formula, symmetry, case, method, computed energy gap [eV]
hexagonal Y₂CN₂O₂, "P6₃/mmc, hexagonal", "ε_[0001] = +2.25%, uniaxial", rMGGAC, 4.79
tetragonal InAl₂PAs₂, "I4̄m2, tetragonal", "ε_[110] = -2%, uniaxial", LDA, 1.07
orthorhombic yttrium oxyorthogermanate, "Cmc2₁, orthorhombic", -, LC-ωPBE, 9.27
orthorhombic SrCuCrAs₂, "F222, orthorhombic", -, r²SCAN, 0.00